Computed values

1. InGaN2(100) [wurtzite (11-20)] grown on SiGe(110): r2SCAN+rVV10 ideal work of separation 2.19 J m-2, minimum distance across the interface d_min 1.72 Å, interfacial dipole -0.84 eV
2. CuGaSe2(110) grown on GdGaO3(001): r2SCAN+rVV10 ideal work of separation 1.23 J m-2, minimum distance across the interface d_min 1.91 Å, interfacial dipole 0.83 eV
3. V3Si on Si(001), with segregated Mo: r2SCAN with HSE06 band edges (remark: this method failed its lab check) electron barrier height 0.51 eV, hole barrier height 0.61 eV
4. amorphous Sc2O3 deposited on InGaAs2: r2SCAN with hybrid band edges (remark: a learned potential made the glass; this method failed its lab check) electron barrier height 2.674 eV, hole barrier height 2.582 eV